Calculated properties

r2SCAN gives intermetallic FeCo₄Pd in #156 a volume of 12 A^3/atom.
M08-SO gives C₂₄H₂₀ClNO₂Te₂ in #2 a theoretical minimum direct band gap of 3.311 eV.
r2SCAN gives Cr2VNb2N5 in P-1 (C2/m order) a DOS within ~0.4 eV of EF of 0.327 states/eV per atom, a spin polarisation near the Fermi level of 35.51 % and a maximum spin magnetic moment on a single atom of 2.495 μB.
AM05 gives intermetallic Rh₆CoNiAl₈ in #139 a DOS within ~0.4 eV of EF of 0.382 states/eV per atom.
rVV10 gives C₂₀H₁₆Br₄FeS₈Se₈ in #2 a cell parameter a of 6.629 Å, a b-axis lattice constant of 8.118 Å, a lattice constant c of 33.23 Å, a density of 2.833 g cm⁻³, a mean distance to the closest neighbouring atom of 1.474 Å and a shortest center-to-vertex distance in the H coordination polyhedron of 1.091 Å.
PBEsol predicts that the lead zinc telluride PbZn₆Te₇ in #160 (fixed CdZn₆Te₇ cell) has a hole eff. mass (directional harmonic avg.) of 0.477 m_e.
rev-vdW-DF2 predicts that CBr₄ (carbon tetrabromide) in #36 has an electron effective mass of 1.80 m_e.
PBEsol gives CoAg6Cu5 in Immm (on the lattice of CoPt6Cu5) a DOS within ~0.4 eV of EF of 0.504 states/eV per atom, a spin polarisation near the Fermi level of -44.94 % and a maximum spin magnetic moment on a single atom of 1.480 μB.
PBEsol gives intermetallic MgPt₂ in #227 (fixed MgNi₂ cell) a DOS within ~0.2 eV of EF of 0.591 states/eV per atom.
PBEsol predicts that the potassium iridium sulfide K₄IrS₄ in #12 (remark: not the ground state) has a volume of 28 A^3/atom.
MACE-MPA-0 (machine-learned potential) predicts that the zinc indium aluminum oxide Zn₄InAlO₇ in #194 has a formation enthalpy of -1.9 eV/atom.
HSE06 predicts that ordered Ga₀.₂Al₀.₈As in #119 (under uniaxial strain of +1% in the [110] direction) has a theoretical VBM–CBM gap of 2.1 eV.
MACE-MPA-0 (machine-learned potential) gives intermetallic CoPd₂ in #63 a formation enthalpy of 0.0 eV/atom.
SOGGA gives intermetallic VAu₃ in #221 a lowest zone-centre optic mode frequency (negative when imaginary) of 86.79 cm⁻¹.
r2SCAN predicts that Y₂Ni₈SiGe in #71 (+2% biaxial strain parallel to (001), zero out-of-plane strain) has a theoretical VBM–CBM gap of 0.0 eV.
PET-OMat-S (machine-learned potential) predicts that intermetallic V₂MnPd₉ in #123 has a bulk elastic modulus of 161 GPa.
r2SCAN+rVV10 predicts that Ge2Bi2S2Te3 in R3m (-1.6% biaxial strain in the (0001) plane) has an electron effective mass of 0.26 m_e.
r2SCAN predicts that the indium mercury telluride In₄HgTe₃ in #69 has a theoretical VBM–CBM gap of 0.0 eV.
PET-OMat-S (machine-learned potential) gives ordered Cd₀.₅Zn₀.₅Te in #160 a volume of 33 A^3/atom.
PBEsol predicts that intermetallic WCo₂Pt in #119 (moments aligned ferromagnetically) has a magnetic moment per atom of 0.3 μ_B/atom.
r2SCAN predicts that Y5Mo2S12 in C2/m has an average distance from the S site to the atoms in its nearest-neighbour shell of 2.643 Å.
r2SCAN gives the indium hafnium zirconium fluoride In₂HfZrF₁₀ in #8 (fixed In₂ZrTiF₁₀ cell) a theoretical VBM–CBM gap of 3.4 eV.
PET-OMat-S (machine-learned potential) gives B₄Al₃Sb₄As₃ in #44 a bulk elastic modulus of 77 GPa.
r2SCAN predicts that Cu3AsS2Se2 in Fmm2 (+1.6% biaxial strain in the (100) plane) has a cell parameter a of 7.486 Å, a b-axis lattice constant of 7.826 Å, a lattice constant c of 10.97 Å, a density of 5.041 g cm⁻³, a mean distance to the closest neighbouring atom of 2.319 Å and a shortest center-to-vertex distance in the Se coordination polyhedron of 2.414 Å.